Calculated properties

Crystal, Symmetry, System, Functional, Remark, Result
MoPd2Si3, Pmc21, -, GGA-PBEsol, -, cell volume per atom 14.4 Å3/atom
CaSn2S5, P-1, "(010) surface, 12.8 Å film", GGA-PBEsol, -, surface formation energy 0.45 J/m^2
HPbSeBr, C2/m, "S-for-Br substitution, 1 in 6", HSE, -, calculated largest spacing between adjacent energy levels near the Fermi level 2.227 eV; calculated ε(lowest unoccupied) − ε(highest occupied) 0.000 eV
Zr4FeCu3, P4/mmm, -, GGA-PBEsol, -, compression modulus 135 GPa
BaLaCuO4, I4mm, -, r²SCAN, -, unit-cell edge length a 3.901 angstrom; c lattice constant 12.90 angstrom
Zn2GeO4, I41/amd, "In-for-Ge substitution, 1 in 4", HSE, doubtful: it includes the strain energy of another functional's geometry, substitution energy E_sub 3.20 eV
KNCO, R3m, "(11-20) slab, 8.3 Å film", HSE, -, ionisation energy 6.60 eV
PtAg3, I4/mmm, -, WC, -, electronic density of states near the Fermi level (within about 0.2 eV) 0.296 states/eV per atom; Fermi-surface average of vF 9.138 10⁵ m/s
KIO2F2, Pca21, "(100) surface, 12.4 Å film", r²SCAN, -, ionisation energy 6.63 eV
Ti2MoGe6, C222, -, r²SCAN, -, unit-cell edge length a 4.891 angstrom; b lattice parameter 8.488 angstrom; c lattice constant 6.709 angstrom; density ρ 7.482 g/cc; mean distance to the closest neighbouring atom 2.635 angstrom; min. internuclear distance 2.629 angstrom
Hf3TiS5Se3, -, sheet, r2SCAN-L, -, ionisation energy 5.86 eV
Cu2CdGeS3Te, Cm, "(010) slab, 11.9 Å film", HSE, -, calculated Eg 1.99 eV
CaGe2O5, Pbam, "Fe substituting for Ge (6-fold site), 1 in 8", r2SCAN+rVV10, -, substitution energy E_sub 1.79 eV
Sc2Cu2In, P4/mbm, "(100) surface, 10.7 Å film", r²SCAN, -, surface formation energy 1.59 J/m^2
BaZn2Al, R-3m, "(11-20) surface, 4.4 Å film", SevenNet-l3i5 (machine-learned potential), -, surface formation energy 0.51 J/m^2
V6MoFe, Pm-3, "neutral missing Fe atom, 32-atom cell", r²SCAN, -, electronic density of states near the Fermi level (within about 0.4 eV) 1.144 states/eV per atom